{"compound": "molybdenum", "space_group": "Im-3m, no. 229", "system": "(100) cleavage through a layer of substitutional Ir on Mo sites, Ir areal density 2.52 nm⁻², i.e. 1 per 4 in-plane primitive cells, uncharged cell, interlayer spacing 1.58 Å at the cut", "method": "DFT (r2SCAN)", "remark": "this method missed its lab check; r2SCAN probably overstates the clean faces' magnetism", "relaxed ΔW_sep per Ir atom (bulk-to-surface E_seg, negative if embrittling) [eV]": -1.54, "relative shift of the relaxed separation work from the pure-crystal value [%]": -9.1}
{"compound": "cobalt disilicide", "space_group": "Fm-3m, no. 225", "system": "(111) cleavage through a layer of substitutional Ir on Co sites, fluorite prototype, 2.05 Ir/nm² or 1 per 4 primitive cells in the plane, uncharged cell, cleavage between planes with d = 1.53 Å, Si outermost on both fracture surfaces", "method": "DFT (r2SCAN)", "remark": "not checked against measurements", "relaxed ΔW_sep per Ir atom (bulk-to-surface E_seg, negative if embrittling) [eV]": -0.46, "relative shift of the relaxed separation work from the pure-crystal value [%]": -4.5, "relaxed work of separation W_sep (both surfaces combined) [J/m2]": 3.21}